DFT results

With r2SCAN, we obtain for a complex of O at the N position and a B antisite on the N site in h-BN (at the measured lattice, charge +1) (remark: such values missed their lab check, which had only other elements) a B 1s binding energy shift relative to defect-free bulk in the initial-state approximation (single atom 4.0 Å from the defect centre) of 1.15 eV.
Calculations on strained SiO2 etching by H2PO4⁻(aq) (ring cluster Si(OH)2O(SiH2O), Si-O bond broken at Si(OH)2-O) (3 further explicit waters, etchant at 1 mol/L, associative path) with LC-ωPBE-D3(BJ)/SMD//B3LYP-D4 (remark: this method missed its lab check) yield a ΔG‡ at 25 °C (maximum rise in G from the reactants or any prior minimum) of 10.0 kJ/mol and a log10 of the per-bond transition state theory rate in s⁻¹ at 25 °C in 1 M etchant of 11.0.
With HSE06, we obtain for a complex of Ga at the Al position and Ca at the Al position in wurtzite AlN (charge 0, spin 1/2, about C1 symmetry, nucleus: N with 2 Al at 1.90 to 1.93 Å, 1 Ga at 1.95 Å and 1 Ca at 2.22 Å, with the most spin) an isotropic part of the nitrogen-14 hyperfine tensor of 25.2 MHz, a nitrogen-14 anisotropic hyperfine parameter (A∥ − a)/2 of 36.1 MHz, a ¹⁴N nuclear quadrupole coupling constant of 4.79 MHz, a η_Q of 0.24, a net spin within the atom's Voronoi cell of 0.759 electrons and a s-orbital spin population in the atom's PAW sphere of 0.019 electrons.
With LAK ΔSCF on r2SCAN geometries, we obtain for an O atom (of a hydroxyl; neighbours Ga at 1.94 Å (which has 4 O), Zn at 2.03 Å (4 O), Zn at 2.28 Å (5 O); H at 0.986 Å; 0.99 Å from the defect) at interstitial H (charge -1; as a hydroxyl; nearest metals Zn at 2.4 Å, Ga at 2.4 Å, Zn at 2.4 Å, Zn at 2.7 Å and Ga at 3.1 Å) in amorphous In-Ga-Zn oxide (In:Ga:Zn = 2:1:3) (remark: a learned potential made the glass; it may ionize in a larger cell; metals trap two of the electrons, and in HSE06 such forms are almost never as stable as charge +1; without the cell's charged background, about 0.2 eV higher per unit of positive charge) an O 1s core-level binding energy shift relative to the O average in the defect-free film of 2.00 eV.
Calculations on an O vacancy with added F near the Si4O5N2/Si(001) interface (1.5 Å into the amorphous Si4O5N2 from interface 1) with HSE06 (remark: one site in one model; the passivant doesn't stay bonded at the defect; its rebonding leaves an atom further out short of a bond; not checked against measurements) yield an energy released on binding a free F atom, with the defect in charge state 0 both before and after of 3.70 eV.
With HISS, we obtain for a complex of a C self-interstitial and S at the C position in 4H-SiC [P6_3mc, hexagonal] (on the hexagonal site of C, net spin 1 μB at charge +1 and 0 μB at charge 0, in a metastable form at charge +1) (remark: it has rearranged away from the named sites; one vibration describes it poorly; such barriers missed their lab check, and real ones can be far lower) a ΔE_b for hole capture, q = 0 (classical, from potential energy curves along the configuration coordinate) of 0.30 eV and a Marcus hole-capture barrier, q = 0 of 0.04 eV.
Calculations on Ni at the Al position in rhombohedral LaAlO3 (net spin 0 μB at charge +1 and 1 μB at charge 0) with r2SCAN (remark: this method missed its lab check) yield a (+/0) level relative to the valence band maximum of 1.07 eV and a (+/0) level's depth below the conduction band minimum of 3.32 eV.
With harmonic transition-state theory on RPBE//rev-vdW-DF2, we obtain for the reaction Zr(CH3)CpCl2* → ZrCpCl2* + CH3* on Al-terminated D023-ZrAl3(110) a log10 of the forward rate constant in s⁻¹ at 200 °C of 12.8, a log10 of the forward rate constant in s⁻¹ at 300 °C of 12.8, a log10 of the forward rate constant in s⁻¹ at 400 °C of 12.8 and a log₁₀(k_−1/s⁻¹), reverse step, per site with θ = 1 for each reacting adsorbate, T = 300 °C of 5.1.
Calculations on a complex of interstitial N and Ta at the Hf position in monoclinic HfO2 (charge +1, spin 1/2, about C1 symmetry, nucleus: O with 2 Hf at 2.07 Å and 1 Ta at 2.09 Å, 2.61 Å from the atom with the most spin) with r2SCAN on HSE06 geometries (remark: this charge is never the stable one; in a test radical the isotropic part was over 25% off the all-electron value) yield an a_iso(¹⁷O) of -9.23 MHz and an electron–nuclear dipolar coupling constant T for ¹⁷O (A∥ = A_iso + 2T) of -5.18 MHz.
Calculations on a Si vacancy near the interface of HfO2/SiO2 on Si (110) (4.4 Å into the Si from interface 1, the upper (110) face of Si against SiO2, at a site bonded to 4 Si) with HSE06 (remark: one site in one model) yield a M_tot (spin) for charge state +2 of 0.00 μB and a smallest Si-Si interatomic distance across the vacant site (charge state +2) of 2.88 Å.
With r2SCAN+rVV10, we obtain for the band of the O-H stretch of weakly hydrogen-bonded OH bonded to two Ir (one mode per cell) at the reacting site after the step RuCp2 → C10H9Ru* + H* (RuCp2 dissociates at a C-H bond of a ring) on O/Ir(111) at θ = 1/4 ML, fcc hollow sites, (2×2) (1.0 nm² cell) (remark: such values missed their lab check in r2SCAN+rVV10; the product may have lower forms; rough for a hydrogen-bonded group) a 0→1 transition wavenumber (Morse oscillator estimate) of 2962 cm^-1.
Calculations on CH3OH* → CH3* + OH* on Mo(321) precovered with 7.2 Cl atoms/nm² (1.11 nm² cell) with harmonic transition-state theory on optB88-vdW//rev-vdW-DF2 (remark: the same calculation in rev-vdW-DF2 missed its lab check on clean surfaces' barriers) yield a log10 of the forward rate constant in s⁻¹ at 200 °C of 5.0, a log10 of the forward rate constant in s⁻¹ at 300 °C of 6.6, a log10 of the forward rate constant in s⁻¹ at 400 °C of 7.7 and a log₁₀(k_−1/s⁻¹), reverse step, per site with θ = 1 for each reacting adsorbate, T = 300 °C of -6.6.
Calculations on a Hf atom (in C8H25HfN4; bonded to 4 N, and to O of the surface) of reacted Hf(NMe2)4 (turned into C8H25HfN4 (with H from the slab, on O)) on wurtzite ZnO(10-10) hydroxylated to 3.0 terminal and 3.0 bridging OH plus 3.0 adsorbed H2O per nm² (coverage 0.75 per nm²) with r2SCAN ΔSCF on r2SCAN+rVV10 geometries (remark: not checked against measurements; other products may be lower; less sure for a transition metal in a compound) yield a XPS chemical shift of Hf 4f7/2 with respect to Hf bonded to 4 N in TDMAHf vapor of -0.07 eV, a Hf 4f7/2 core-level shift, initial-state term, relative to Hf with 4 N neighbors in gaseous Hf[N(CH3)2]4 of 0.71 eV and a final-state part of the Hf 4f7/2 CLS vs. Hf bonded to 4 N in gas-phase TDMAH of -0.78 eV.
With HSE06 on r2SCAN geometries, we obtain for an H on metal at an O vacancy holding one H (charge +1) in amorphous In-Ga-Zn-O (In:Ga:Zn = 10:1:1) (remark: such values missed their lab check, which had only other elements; a learned potential made the glass; some sites aren't minima in HSE06) a mean magnitude of the ²H quadrupolar coupling constant C_Q over 21 sites of 0.054 MHz, a ²H C_Q magnitude (min. of 21 sites) of 0.025 MHz, a max abs(C_Q) for ²H over 21 sites of 0.068 MHz, a SD (1σ) of abs(C_Q) for ²H over 21 sites of 0.013 MHz, a ⟨abs(C_Q)⟩ of ²H over 13 sites bonded to 2 In of 0.052 MHz and an average absolute quadrupolar coupling constant C_Q of H-2, 4 sites bonded to 1 In and 1 Ga of 0.063 MHz.
Calculations on an ordered monolayer of the thiol C10H5F17S (R-SH → RS* + ½ H2, R = 1H,1H,2H,2H-perfluorodecyl) on bare Ti(0001) with optB88-vdW on rev-vdW-DF2 geometries (remark: this kind of calculation missed its lab check; r2SCAN+rVV10's magnetism here may be an artefact; at one density or more, without spin, though the layer may be magnetic) yield a grafting density giving the lowest per-molecule energy (of 2.25, 2.69 and 3.37) of 2.69 molecules/nm².
With r2SCAN+rVV10, we obtain for H-covered cubic TaN(100) at a coverage of 5.2 H atoms/nm², starting from the clean surface (0.77 nm² cell) (remark: r2SCAN+rVV10's magnetism here may be an artefact; the slab may be too thin; the starting surface has a lower form) a n_bb,broken per simulation cell of 0.